MnAm₆Si₂S₁₄ (P3, #143) by DFT-r2SCAN -> site moments (Mn) 3.76 μB
CoPt₅ (C2/m, #12) by DFT-r2SCAN -> site moments (Co) 2.31 μB
CaCoNi (Imma, #74) by DFT-r2SCAN -> site moments (Ca) -0.12 μB, site moments (Ni) 0.42 μB, site moments (Co) 1.78 μB
Ce₄ThN₅ (I4/m, #87) by DFT-r2SCAN -> site moments (Ce) 0.65 μB, site moments (Th) 0.03 μB
Ag₂CuP₄O₁₂ (C2/c, #15) by DFT-r2SCAN -> site moments (Cu) 0.74 μB
MnRu₃Ga₂ (Cmmm, #65) by DFT-r2SCAN -> site moments (Mn) 3.31 μB
Rb₂CuMgF₆ (P4/mmm, #123) by DFT-r2SCAN -> site moments (Cu) 0.77 μB
SrY₃ (P-6m2, #187) by DFT-r2SCAN -> site moments (Sr) -0.12 μB
Rb2CrI2Cl2 (Cmce) by r²SCAN+U+rVV10 -> site moments (Cr) 3.50 μB
FrAm(SO₄)₂ (P-1, #2) by DFT-r2SCAN -> site moments (Am) 5.45 μB
P₃TeO₉ (Cc, #9) by DFT-r2SCAN -> site moments (Te) 0.19 μB
Zr₂VMn₃ (P6₃/mmc, #194) by DFT-r2SCAN -> site moments (Zr) -0.73 μB, site moments (V) -2.00 μB, site moments (Mn) 2.99 μB
Fe6ZnGe (P-6m2) by DFT-r2SCAN -> site moments (Zn) -0.11 μB, site moments (Ge) -0.15 μB
C₂₆H₃₄N₈NiO₆S₂ (P-1, #2) by r²SCAN+rVV10 -> site moments (Ni) 1.63 μB
VMnFeAl (F-43m) by DFT-r2SCAN -> site moments (V) -1.62 μB, site moments (Mn) 3.34 μB, site moments (Fe) 2.69 μB
La₅Zn₂Ga (I4/mcm, #140) by DFT-r2SCAN -> site moments (Ga) -0.04 μB
CsPb₂CeCl₈ (P2/m, #10) by r²SCAN+U -> site moments (Ce) 0.99 μB
Fe₁₅Pd (Pm-3m, #221) by DFT-r2SCAN -> site moments (Pd) 0.51 μB
Y₆CoRh (Pmn2₁, #31) by DFT-r2SCAN -> site moments (Rh) 0.04 μB
CaLa₂Ni₃Pt₆ (R-3m, #166) by DFT-r2SCAN -> site moments (La) -0.04 μB, site moments (Pt) 0.09 μB
Co₃IrAl₄ (P4/mmm, #123) by DFT-r2SCAN -> site moments (Ir) -0.06 μB
CrCo2Pd6 (Fmmm) by DFT-r2SCAN -> site moments (Cr) -3.14 μB, site moments (Co) 2.23 μB
VS2 (R-3m) by r²SCAN+rVV10 -> site moments (V) 1.03 μB, site moments (S) -0.10 μB
BaZnAm₂S₅ (I4/mcm, #140) by DFT-r2SCAN -> site moments (Am) 5.88 μB
KLi₄Cu₃Cl₁₂ (Im-3, #204) by DFT-r2SCAN -> site moments (Cu) 0.40 μB, site moments (Cl) 0.05 μB
Ti₄NbCo (C2/m, #12) by DFT-r2SCAN -> site moments (Nb) 0.12 μB, site moments (Co) 1.34 μB
Ni₆PdPt₅ (Immm, #71) by DFT-r2SCAN -> site moments (Pd) 0.33 μB
BaCrWO₆ (C2, #5) by r²SCAN+U -> site moments (Cr) 1.72 μB, site moments (W) 0.04 μB
BaYb2CoO5 (Pnma) by r²SCAN+U -> site moments (Co) 2.46 μB
Fe₂Al (Pnma, #62) by DFT-r2SCAN -> site moments (Al) -0.09 μB
Na₄NiF₆ (R-3c, #167) by r²SCAN+U -> site moments (Ni) 1.73 μB, site moments (F) 0.04 μB
NaCuMnCl₆ (P312, #149) by r²SCAN+U -> site moments (Cu) -0.76 μB, site moments (Mn) 4.33 μB, site moments (Cl) -0.12 μB